DFT results

* acetone adsorbed on Si(100)-(2×1), with one OH and one H on each dimer, and every OH on the same side of the row, molecular adsorption, coverage 0.85 nm⁻²: r2SCAN+rVV10 (remark: at best metastable, as a reacted form is lower in r2SCAN+rVV10) shortest hydrogen bond (O-H···O, from the surface's H to the acceptor) 1.78 Å, largest change in C-O bond length on adsorption 0.017 Å, largest change in C-C bond length on adsorption -0.015 Å
* Hf(OtBu)4 adsorbed on hydroxylated anatase TiO2(001), with 4.7 terminal OH per nm², molecular adsorption, coverage 0.39 nm⁻²: r2SCAN+rVV10 (remark: the real surface's reconstruction is left out; at best metastable, as a reacted form is lower in r2SCAN+rVV10) shortest hydrogen bond (O-H···O, from the surface's H to the acceptor) 1.64 Å, largest change in Hf-O bond length on adsorption 0.067 Å, largest change in C-O bond length on adsorption 0.048 Å
* H₂O on a β-Si₃N₄(0001) substrate with NH₂ and NH areal densities of 6.0 and 6.0 nm⁻², respectively, molecular adsorption, coverage 0.67 nm⁻²: r2SCAN+rVV10 shortest hydrogen bond (O-H···N, from the adsorbate's H to the acceptor) 1.89 Å, largest change in O-H bond length on adsorption 0.020 Å
* TiCp(OMe)3 adsorbed on α-cristobalite SiO2(101) with 4.9 single silanols per nm², molecular adsorption, coverage 0.61 nm⁻²: r2SCAN+rVV10 shortest hydrogen bond (O-H···O, from the surface's H to the acceptor) 1.72 Å, largest change in Ti-O bond length on adsorption 0.077 Å, largest change in C-O bond length on adsorption 0.039 Å, largest change in Ti-C bond length on adsorption -0.039 Å
* H2S adsorbed on GaN(10-10), with one NH2 on each top Ga and one H on each top N, coverage 1.01 per nm², intact: r2SCAN+rVV10 shortest hydrogen bond (S-H···N, from the adsorbate's H to the acceptor) 2.00 Å, largest change in S-H bond length on adsorption 0.036 Å
* benzotriazole adsorbed on hydroxylated α-Al2O3(0001), with 15.3 bridging OH per nm², molecular adsorption, coverage 0.73 nm⁻²: r2SCAN+rVV10 shortest hydrogen bond (N-H···O, from the adsorbate's H to the acceptor) 1.89 Å, largest change in N-H bond length on adsorption 0.026 Å
* SiH(NMe2)3 adsorbed on TiN(111), with a full layer of O in the places of the next N, and H on one O in three, molecular adsorption, coverage 1.08 nm⁻²: r2SCAN+rVV10 (remark: an idealized termination) shortest hydrogen bond (O-H···N, from the surface's H to the acceptor) 1.59 Å, largest change in Si-N bond length on adsorption 0.055 Å, largest change in C-N bond length on adsorption 0.031 Å
* H2O adsorbed on Si0.5Ge0.5(100), with OH on each dimer's Si and H on its Ge, on alternate sides of the row, coverage 0.82 per nm², intact: r2SCAN+rVV10 (remark: one random arrangement of the alloy) shortest hydrogen bond (O-H···O, from the surface's H to the acceptor) 1.72 Å, largest change in O-H bond length on adsorption 0.010 Å
* W(CO)₆ adsorbed on the amorphous HfO₂ surface carrying 6.7 OH per square nanometre, molecular adsorption, coverage 0.84 nm⁻²: r2SCAN+rVV10 (remark: one small patch, and a learned potential made the glass) shortest hydrogen bond (O-H···O, from the surface's H to the acceptor) 2.13 Å, largest change in W-C bond length on adsorption 0.011 Å
* H₂O on amorphous Si₂N₂O with NH₂, OH and NH surface densities of 1.7, 3.4 and 3.4 nm⁻², molecular adsorption, coverage 0.85 nm⁻²: r2SCAN+rVV10 (remark: one small patch, and a learned potential made the glass; the surface is metastable, as it has a lower form) shortest hydrogen bond (O-H···O, from the surface's H to the acceptor) 1.62 Å, largest change in O-H bond length on adsorption 0.016 Å
* HCl/m-ZrO₂(-111), hydroxylated (terminal OH: 2.3 nm⁻², bridging OH: 2.3 nm⁻², H₂O: 2.3 nm⁻²), molecular adsorption, coverage 0.75 nm⁻²: r2SCAN+rVV10 (remark: at best metastable, as a reacted form is lower in r2SCAN+rVV10) shortest hydrogen bond (Cl-H···O, from the adsorbate's H to the acceptor) 1.61 Å, largest change in Cl-H bond length on adsorption 0.067 Å